crystal  space group  theory  remark  result
trigonal ordered AgTe1.5Se0.5  P-3m1, No. 164  r²SCAN+rVV10  -  α_sol (flat surface) 25 %; Q_LSP (−ε′/ε″) at 633 nm 0.87; power reflection coefficient at 633 nm 77 %; visible light transmittance of a film 10 nm thick 15 %; reflectance difference between polarizations at 633 nm 7 points; avg. imaginary dielectric constant from band-to-band transitions (800–2500 nm) 76.3
cubic CoIrP  F-43m, No. 216  r²SCAN  -  line resistivity at 8 nm linewidth and 300 K (square cross-section, r2SCAN) 14.0 μΩ-cm
(NO)(ClF2)  Cm  r²SCAN+rVV10  -  net spin moment 0.00 μ_B/atom
Ba2(BH4)As  R3m  r²SCAN+D3  -  net spin moment 0.00 μ_B/atom
NaBaLuF6  P312  r²SCAN  -  ΔH_f -3.96 eV/atom
orthorhombic HfAsI  Pmmn, No. 59  HSE06+D3  -  net spin moment 0.00 μ_B/atom
monoclinic Na5PrW4O16  P2/m, No. 10  HSE06  4f levels left out  calculated band gap 6.09 eV
tetragonal Hf2Nb5Ag  P4/mmm, No. 123  linear response in PBEsol  -  electron-phonon coupling parameter λ_el-ph 0.86
monoclinic SrMgTaN3  Cc, No. 9  r²SCAN  -  calculated smallest valence-to-conduction band separation at the same k-point 3.38 eV
rhombohedral CaIn2Se4  R-3m, No. 166  HSE06  -  calculated smallest valence-to-conduction band separation at the same k-point 2.02 eV
orthorhombic LiBaSrAu  Pmmn, No. 59  r²SCAN  -  net spin moment 0.00 μ_B/atom
monoclinic Bi4O7  P21, No. 4  r²SCAN+rVV10  -  static dielectric constant ε_0 42.4